Within PBE, BeB5P3 [P3m1] is found to have a density ρ of 2.84 g cm⁻³, an energy above the convex hull of competing phases of 121 meV/atom and a cohesion energy of 5.27 eV atom⁻¹.
Within r2SCAN, cubic ScCu4Si [F-43m, No. 216] is found to have a density ρ of 6.76 g cm⁻³, an energy above the convex hull of competing phases of 223 meV/atom, a cohesion energy of 4.17 eV atom⁻¹ and an electronic DOS g(E_F) of 0.67 per eV per atom.
monoclinic Cu2HgTe2 [P2_1/c, No. 14] was studied in r2SCAN, where its density ρ equals 7.83 g cm⁻³, its energy above the convex hull of competing phases equals 41 meV/atom, its cohesion energy equals 2.63 eV atom⁻¹ and its electronic DOS g(E_F) equals 0.146 per eV per atom.
Within r2SCAN, monoclinic NiVO3 [C2/m, No. 12] is found to have a density ρ of 3.88 g cm⁻³ and a cohesion energy of 5.55 eV atom⁻¹.